Relaxed structures from a DFT study of N on C's site at the 90° Shockley partial in C (Fd-3m)

They can include metastable forms and reference structures, such as a clean host or a free molecule. Learned potentials proposed many of the starting structures, and made any amorphous part.

The defect in the dipole's cell (C575N, charge +1), relaxed in r2SCAN:
576
Lattice="12.3639 -12.4029 0.0097 13.8274 12.4029 -0.0127 0 0 10.0687" pbc="T T T"
C 12.92 -10.569 0.016
C 14.333 -10.037 0.017
C 9.908 -8.524 0.013
C 14.275 -8.493 0.012
C 11.36 -7.993 0.012
C 15.7 -7.961 0.009
C 6.918 -6.464 0.012
C 11.338 -6.44 0.01
C 15.688 -6.435 0.007
C 8.393 -5.928 0.004
C 12.798 -5.925 0.009
C 12.819 -4.379 0.008
C 17.147 -4.409 0.007
C 14.286 -3.872 0.006
C 18.594 -3.925 0.018
C 5.401 -3.848 0.004
C 9.897 -3.843 0.006
C 18.632 -2.395 0.027
C 22.825 -2.42 -0.001
C 9.96 -2.288 0.008
C 14.357 -2.329 0.005
C 2.359 -1.814 0.015
C 11.479 -1.79 0.007
C 2.193 -0.246 0.033
C 11.631 -0.244 0.017
C 0.704 0.264 0.015
C 4.979 0.317 0.046
C 13.118 0.26 0.003
C 13.257 1.806 0.005
C 22.367 1.761 0.007
C 4.832 1.893 0.007
C 8.998 1.929 0.018
C 19.257 2.229 0.034
C 14.746 2.313 0.001
C 23.805 2.329 0.004
C 10.432 2.376 0.006
C 19.266 3.814 0.016
C 10.487 3.901 0.005
C 14.819 3.858 0.002
C 20.754 4.35 0.006
C 11.934 4.395 0.003
C 16.303 4.364 0.003
C 7.638 5.947 -0.002
C 11.956 5.926 0.003
C 16.32 5.92 0.002
C 9.08 6.437 0.011
C 13.399 6.442 0
C 17.789 6.443 0.003
C 9.075 7.946 0.024
C 13.383 7.983 -0.001
C 17.768 8.009 -0.002
C 10.5 8.463 -0.002
C 14.821 8.506 -0.002
C 14.756 10.053 -0.002
C 11.853 10.543 -0.011
C 20.074 -1.934 0.115
C 8.777 0.447 0.174
C 20.404 -0.454 0.41
C 7.274 0.458 0.842
C 21.895 -0.447 1.088
C 6.946 1.944 1.139
C 7.662 -3.814 1.234
C 7.674 -2.233 1.204
C 9.264 -1.74 1.25
C 18.1 -0.319 1.232
C 15.298 0.242 1.24
C 24.737 0.244 1.248
C 8.327 2.475 1.248
C 5.481 4.459 1.231
C 10.746 -10.588 1.27
C 12.172 -10.052 1.273
C 12.105 -8.505 1.27
C 16.424 -8.469 1.261
C 9.146 -8.027 1.27
C 13.542 -7.982 1.27
C 9.127 -6.451 1.266
C 13.524 -6.44 1.267
C 17.842 -6.439 1.255
C 19.285 -5.955 1.265
C 6.178 -5.939 1.27
C 10.602 -5.926 1.268
C 14.97 -5.925 1.266
C 19.291 -4.456 1.277
C 10.618 -4.366 1.267
C 14.993 -4.39 1.265
C 6.169 -4.348 1.26
C 20.721 -3.968 1.313
C 12.103 -3.86 1.267
C 16.445 -3.892 1.264
C 16.506 -2.355 1.261
C 3.129 -2.321 1.275
C 12.173 -2.313 1.268
C 17.956 -1.88 1.269
C 22.116 -1.943 1.26
C 4.589 -1.761 1.283
C 13.664 -1.807 1.263
C 13.801 -0.263 1.256
C 4.435 -0.199 1.343
C 9.517 -0.19 1.312
C 2.89 0.293 1.304
C 10.976 0.282 1.283
C 19.903 1.697 1.335
C 11.103 1.831 1.269
C 15.451 1.785 1.254
C 2.711 1.855 1.269
C 21.533 2.218 1.27
C 12.568 2.329 1.265
C 16.979 2.276 1.255
C 4.099 2.404 1.259
C 17.033 3.835 1.259
C 21.491 3.817 1.262
C 12.638 3.871 1.262
C 8.347 3.96 1.258
C 18.528 4.338 1.274
C 9.785 4.425 1.262
C 14.104 4.379 1.26
C 9.8 5.936 1.267
C 14.129 5.923 1.259
C 18.532 5.923 1.264
C 11.236 6.441 1.261
C 15.586 6.442 1.259
C 11.224 7.967 1.26
C 15.566 7.995 1.257
C 12.647 8.493 1.256
C 17.021 8.528 1.258
C 12.59 10.034 1.251
C 14.001 10.567 1.254
C 13.851 12.138 1.254
C 20.718 -2.472 1.351
C 19.552 0.157 1.469
C 7.371 -0.159 2.317
C 22.489 0.197 2.442
C 6.205 2.47 2.435
C 12.923 -10.568 2.531
C 14.334 -10.035 2.534
C 9.904 -8.529 2.527
C 14.275 -8.494 2.529
C 11.358 -7.996 2.527
C 15.699 -7.968 2.525
C 6.918 -6.465 2.528
C 11.337 -6.442 2.526
C 15.686 -6.442 2.524
C 8.391 -5.925 2.521
C 12.798 -5.926 2.526
C 17.123 -5.938 2.518
C 12.819 -4.381 2.525
C 17.138 -4.427 2.523
C 8.395 -4.34 2.512
C 18.576 -3.961 2.527
C 14.286 -3.873 2.523
C 5.433 -3.819 2.524
C 9.892 -3.836 2.526
C 18.596 -2.476 2.537
C 22.824 -2.404 2.526
C 9.944 -2.278 2.53
C 14.355 -2.331 2.52
C 5.39 -2.22 2.515
C 2.351 -1.816 2.528
C 11.473 -1.786 2.532
C 15.82 -1.833 2.516
C 7.021 -1.698 2.451
C 15.948 -0.284 2.502
C 24.035 -0.294 2.482
C 2.187 -0.246 2.538
C 11.625 -0.243 2.546
C 17.406 0.189 2.474
C 0.709 0.264 2.521
C 13.122 0.261 2.53
C 17.659 1.739 2.536
C 13.259 1.806 2.522
C 22.335 1.76 2.502
C 4.807 1.942 2.526
C 8.967 1.878 2.517
C 14.75 2.312 2.519
C 23.795 2.32 2.51
C 10.417 2.353 2.524
C 10.478 3.89 2.521
C 14.821 3.861 2.516
C 6.202 3.966 2.472
C 20.755 4.346 2.526
C 11.93 4.388 2.519
C 16.306 4.364 2.518
C 7.632 4.455 2.509
C 11.952 5.921 2.518
C 16.32 5.923 2.515
C 7.639 5.954 2.521
C 9.084 6.438 2.531
C 13.394 6.442 2.519
C 17.796 6.45 2.521
C 9.078 7.943 2.545
C 13.383 7.982 2.514
C 17.778 8.026 2.515
C 10.499 8.469 2.523
C 14.819 8.505 2.514
C 14.752 10.052 2.512
C 11.849 10.545 2.507
C 19.977 -1.945 2.647
C 8.824 0.317 2.553
C 19.25 2.232 2.582
C 19.262 3.813 2.551
C 5.028 0.445 2.698
C 19.65 -0.459 2.943
C 6.52 0.453 3.376
C 18.147 -0.448 3.612
C 21.944 -0.318 3.739
C 6.849 1.933 3.671
C 10.737 -10.59 3.783
C 12.168 -10.054 3.788
C 12.103 -8.507 3.787
C 16.422 -8.464 3.788
C 9.156 -8.011 3.787
C 13.541 -7.983 3.787
C 9.135 -6.444 3.782
C 13.522 -6.442 3.785
C 17.843 -6.438 3.774
C 6.178 -5.941 3.786
C 10.605 -5.923 3.784
C 14.968 -5.928 3.783
C 19.285 -5.948 3.788
C 6.17 -4.351 3.779
C 10.621 -4.365 3.783
C 14.989 -4.396 3.782
C 19.292 -4.446 3.796
C 20.725 -3.957 3.819
C 12.106 -3.86 3.783
C 16.436 -3.903 3.78
C 7.658 -3.815 3.77
C 16.491 -2.378 3.779
C 3.119 -2.33 3.781
C 12.177 -2.315 3.784
C 7.666 -2.23 3.752
C 17.925 -1.931 3.768
C 22.091 -1.893 3.779
C 4.557 -1.762 3.779
C 13.667 -1.807 3.78
C 9.226 -1.741 3.809
C 13.805 -0.262 3.782
C 4.286 -0.192 3.841
C 15.292 0.242 3.769
C 24.73 0.245 3.753
C 2.839 0.286 3.806
C 10.927 0.288 3.818
C 11.094 1.832 3.788
C 15.445 1.788 3.779
C 2.706 1.859 3.787
C 12.567 2.325 3.781
C 16.963 2.286 3.777
C 21.582 2.291 3.792
C 4.099 2.419 3.786
C 8.292 2.394 3.759
C 17.028 3.841 3.779
C 21.523 3.847 3.782
C 8.329 3.923 3.767
C 12.636 3.869 3.777
C 18.524 4.348 3.792
C 9.776 4.407 3.778
C 14.101 4.376 3.783
C 5.484 4.455 3.752
C 9.794 5.925 3.786
C 14.133 5.917 3.763
C 18.531 5.926 3.781
C 11.24 6.437 3.774
C 15.586 6.443 3.781
C 11.222 7.961 3.777
C 15.565 7.993 3.771
C 12.646 8.487 3.769
C 17.018 8.523 3.773
C 12.592 10.037 3.771
C 14.004 10.568 3.769
C 13.856 12.138 3.76
C 20.716 -2.451 3.852
C 9.371 -0.194 3.857
C 20.127 1.723 3.857
C 20.495 0.176 3.989
C 6.428 -0.178 4.83
C 9.908 -8.524 5.047
C 14.275 -8.493 5.047
C 11.36 -7.993 5.046
C 15.699 -7.961 5.043
C 6.919 -6.464 5.046
C 11.338 -6.44 5.044
C 15.688 -6.435 5.042
C 8.393 -5.928 5.038
C 12.798 -5.925 5.044
C 17.129 -5.928 5.036
C 12.819 -4.379 5.043
C 17.147 -4.409 5.041
C 8.4 -4.349 5.028
C 14.286 -3.872 5.041
C 5.402 -3.848 5.038
C 9.897 -3.843 5.04
C 22.824 -2.419 5.034
C 5.342 -2.292 5.028
C 9.961 -2.288 5.042
C 14.357 -2.329 5.039
C 2.358 -1.817 5.05
C 11.479 -1.79 5.041
C 15.829 -1.833 5.032
C 6.797 -1.724 4.963
C 15.997 -0.29 5.002
C 24.084 -0.287 5.014
C 17.552 0.193 4.962
C 22.637 0.191 4.979
C 0.704 0.264 5.05
C 13.118 0.259 5.037
C 17.698 1.739 5.011
C 13.256 1.805 5.039
C 22.367 1.761 5.041
C 4.832 1.892 5.041
C 14.746 2.311 5.036
C 23.805 2.329 5.039
C 10.434 2.377 5.041
C 6.207 2.45 4.968
C 19.266 3.814 5.05
C 10.485 3.904 5.039
C 14.821 3.857 5.037
C 6.197 3.956 5.001
C 20.755 4.35 5.04
C 7.631 4.444 5.024
C 11.941 4.393 5.037
C 16.304 4.363 5.037
C 7.637 5.947 5.032
C 11.942 5.923 5.037
C 16.321 5.919 5.036
C 9.08 6.437 5.045
N 13.4 6.441 5.034
C 17.791 6.443 5.038
C 13.383 7.999 5.033
C 17.768 8.009 5.033
C 10.5 8.464 5.032
C 14.825 8.5 5.033
C 14.752 10.054 5.032
C 11.853 10.543 5.024
C 12.92 -10.569 5.05
C 14.333 -10.037 5.051
C 18.594 -3.924 5.053
C 18.632 -2.395 5.061
C 20.074 -1.934 5.15
C 2.192 -0.247 5.067
C 11.631 -0.244 5.051
C 4.979 0.317 5.081
C 8.999 1.93 5.052
C 19.257 2.228 5.068
C 9.075 7.947 5.058
C 8.777 0.447 5.208
C 20.403 -0.454 5.444
C 7.274 0.458 5.877
C 21.895 -0.446 6.122
C 7.674 -2.233 6.238
C 6.946 1.944 6.173
C 10.746 -10.587 6.304
C 12.172 -10.052 6.307
C 12.105 -8.505 6.305
C 16.423 -8.47 6.296
C 9.146 -8.027 6.305
C 13.542 -7.982 6.304
C 9.127 -6.451 6.3
C 13.524 -6.44 6.302
C 17.841 -6.439 6.289
C 19.285 -5.955 6.3
C 6.179 -5.939 6.304
C 10.602 -5.926 6.303
C 14.97 -5.925 6.3
C 19.291 -4.456 6.311
C 10.618 -4.366 6.301
C 14.992 -4.39 6.299
C 6.17 -4.348 6.294
C 20.721 -3.968 6.348
C 12.103 -3.86 6.302
C 16.445 -3.893 6.298
C 7.662 -3.814 6.268
C 16.506 -2.355 6.296
C 3.128 -2.321 6.31
C 12.173 -2.313 6.302
C 17.956 -1.88 6.303
C 22.116 -1.943 6.294
C 4.589 -1.761 6.317
C 13.664 -1.808 6.297
C 9.265 -1.74 6.284
C 13.801 -0.263 6.29
C 18.1 -0.319 6.266
C 9.517 -0.19 6.346
C 15.298 0.241 6.274
C 24.736 0.245 6.282
C 2.889 0.292 6.338
C 10.976 0.282 6.317
C 11.103 1.831 6.304
C 15.451 1.784 6.288
C 2.71 1.855 6.303
C 21.534 2.218 6.305
C 12.568 2.327 6.299
C 16.98 2.276 6.289
C 4.099 2.403 6.294
C 8.327 2.475 6.283
C 17.033 3.834 6.294
C 21.491 3.817 6.296
C 12.637 3.87 6.299
C 8.346 3.96 6.292
C 18.529 4.338 6.308
C 9.785 4.425 6.297
C 14.101 4.377 6.289
C 5.481 4.459 6.265
C 9.8 5.935 6.299
C 14.133 5.919 6.307
C 18.533 5.923 6.298
C 11.241 6.444 6.3
C 15.587 6.445 6.288
C 11.222 7.968 6.295
C 15.566 7.996 6.294
C 12.646 8.488 6.295
C 17.022 8.528 6.292
C 12.59 10.035 6.283
C 14.001 10.568 6.289
C 13.851 12.138 6.289
C 20.718 -2.471 6.385
C 4.435 -0.199 6.378
C 19.903 1.697 6.369
C 19.552 0.157 6.503
C 7.371 -0.158 7.351
C 8.395 -4.34 7.546
C 5.39 -2.22 7.549
C 7.021 -1.698 7.485
C 15.948 -0.284 7.537
C 24.034 -0.294 7.515
C 17.406 0.188 7.508
C 22.488 0.197 7.477
C 22.335 1.76 7.537
C 23.795 2.32 7.545
C 6.205 2.47 7.47
C 6.202 3.966 7.507
C 7.632 4.455 7.543
C 17.778 8.026 7.55
C 14.752 10.051 7.548
C 11.849 10.545 7.542
C 12.923 -10.568 7.566
C 14.335 -10.035 7.568
C 9.903 -8.529 7.562
C 14.275 -8.494 7.563
C 11.358 -7.996 7.562
C 15.699 -7.968 7.559
C 6.918 -6.465 7.562
C 11.337 -6.442 7.561
C 15.686 -6.442 7.558
C 8.391 -5.925 7.555
C 12.798 -5.926 7.56
C 17.123 -5.938 7.552
C 12.819 -4.381 7.559
C 17.138 -4.427 7.557
C 18.576 -3.962 7.562
C 14.286 -3.873 7.557
C 5.433 -3.819 7.558
C 9.891 -3.837 7.56
C 18.596 -2.476 7.571
C 22.824 -2.405 7.56
C 9.944 -2.278 7.565
C 14.355 -2.331 7.555
C 2.351 -1.816 7.563
C 11.473 -1.786 7.566
C 15.82 -1.833 7.551
C 2.187 -0.246 7.572
C 11.625 -0.243 7.58
C 0.709 0.264 7.556
C 8.824 0.317 7.588
C 13.122 0.261 7.564
C 17.659 1.738 7.57
C 13.259 1.806 7.557
C 4.807 1.942 7.56
C 8.967 1.878 7.551
C 19.25 2.232 7.616
C 14.75 2.312 7.55
C 10.417 2.353 7.559
C 19.262 3.813 7.586
C 10.478 3.89 7.556
C 14.821 3.861 7.554
C 20.754 4.346 7.56
C 11.93 4.388 7.556
C 16.306 4.364 7.552
C 11.952 5.921 7.556
C 16.32 5.923 7.553
C 7.639 5.954 7.554
C 9.084 6.438 7.565
C 13.394 6.442 7.551
C 17.795 6.45 7.552
C 9.078 7.943 7.579
C 13.383 7.982 7.552
C 10.499 8.469 7.56
C 14.819 8.505 7.551
C 19.977 -1.945 7.681
C 5.028 0.445 7.732
C 19.65 -0.459 7.977
C 6.52 0.453 8.41
C 18.147 -0.448 8.646
C 6.849 1.933 8.705
C 10.737 -10.59 8.817
C 12.168 -10.054 8.822
C 12.103 -8.507 8.821
C 16.422 -8.464 8.822
C 9.156 -8.01 8.821
C 13.541 -7.984 8.821
C 9.135 -6.444 8.816
C 13.523 -6.442 8.819
C 17.844 -6.438 8.808
C 6.177 -5.941 8.82
C 10.605 -5.923 8.818
C 14.968 -5.928 8.817
C 19.286 -5.949 8.822
C 6.169 -4.351 8.814
C 10.621 -4.365 8.817
C 14.989 -4.397 8.817
C 19.292 -4.446 8.831
C 12.106 -3.86 8.817
C 16.436 -3.903 8.815
C 7.658 -3.815 8.804
C 16.491 -2.378 8.813
C 3.119 -2.33 8.816
C 12.177 -2.314 8.818
C 7.666 -2.23 8.786
C 17.925 -1.931 8.802
C 22.091 -1.894 8.813
C 4.557 -1.762 8.813
C 13.667 -1.807 8.815
C 9.226 -1.741 8.843
C 13.805 -0.261 8.817
C 21.944 -0.318 8.774
C 15.292 0.243 8.802
C 24.731 0.245 8.787
C 2.84 0.287 8.841
C 11.094 1.831 8.822
C 15.445 1.789 8.813
C 2.706 1.859 8.821
C 12.567 2.327 8.815
C 16.963 2.287 8.811
C 21.582 2.291 8.826
C 4.099 2.419 8.821
C 8.291 2.394 8.793
C 17.027 3.841 8.814
C 21.523 3.847 8.816
C 8.329 3.923 8.802
C 12.637 3.87 8.814
C 18.524 4.348 8.826
C 9.776 4.407 8.813
C 14.104 4.378 8.812
C 5.484 4.455 8.786
C 9.794 5.926 8.818
C 14.129 5.921 8.81
C 18.53 5.926 8.816
C 11.235 6.434 8.814
C 15.586 6.44 8.81
C 11.223 7.96 8.812
C 15.565 7.992 8.808
C 12.647 8.492 8.809
C 17.016 8.523 8.807
C 12.591 10.036 8.803
C 14.003 10.568 8.804
C 13.856 12.138 8.795
C 20.726 -3.957 8.854
C 20.717 -2.452 8.887
C 4.286 -0.192 8.875
C 9.371 -0.195 8.892
C 10.927 0.288 8.852
C 20.127 1.723 8.892
C 20.495 0.176 9.024
C 6.428 -0.178 9.865
C 6.796 -1.724 9.997
C 15.997 -0.289 10.036
C 24.084 -0.288 10.048
C 17.552 0.193 9.996
C 22.638 0.191 10.014
C 17.698 1.739 10.045
C 6.207 2.45 10.002
C 6.197 3.956 10.035
C 17.13 -5.928 10.07
C 8.4 -4.349 10.062
C 5.342 -2.292 10.062
C 15.829 -1.833 10.066
C 7.631 4.444 10.058
